First-principles data

Task: estimate the r2SCAN+rVV10 result for the (10-10) surface of NiAs-type CoS in P63/mmc (8.6 Å film).
Answer: density of states within about 0.2 eV of the Fermi level 0.822 states/eV per atom

Q: What does vdW-DF give for the Zr2BN(100) surface in #63 (8.3 Å thick film)?
A: The density of states within about 0.2 eV of the Fermi level is 0.517 states/eV per atom.

Q: What does r²SCAN give for the (111) surface of TmAl3 in Pm-3m (7.2 Å film) (remark: doubtful: the cell isn't fully relaxed)?
A: The density of states within about 0.2 eV of the Fermi level is 1.716 states/eV per atom, the spin polarisation near the Fermi level is -60.86 % and the largest spin moment on one atom is 1.672 μB.

Task: estimate the N12 result for a (11-20) slab of titanium silver telluride (Ti3AgTe6) in #148 (13.1 Å thick film).
Answer: density of states within about 0.2 eV of the Fermi level 0.538 states/eV per atom

Q: What does r2SCAN+rVV10 give for a (110) slab of Co3CuAl4 intermetallic in #123 (10.0 Å thick film)?
A: The density of states within about 0.2 eV of the Fermi level is 0.543 states/eV per atom.

Task: estimate the LDA result for the (100) surface of Rb3O4F in I4/mmm (8.1 Å film).
Answer: density of states within about 0.2 eV of the Fermi level 1.513 states/eV per atom

Task: estimate the N12 result for a (11-20) slab of PdNi5 intermetallic in #187 (6.3 Å thick film).
Answer: density of states within about 0.2 eV of the Fermi level 1.638 states/eV per atom, spin polarisation near the Fermi level -75.10 % and largest spin moment on one atom 0.703 μB

Q: What does r²SCAN give for a (100) slab of iron nickel boride (Fe2NiB) in #62 (7.9 Å thick film)?
A: The density of states within about 0.2 eV of the Fermi level is 0.597 states/eV per atom, the spin polarisation near the Fermi level is -39.23 % and the largest spin moment on one atom is 2.955 μB.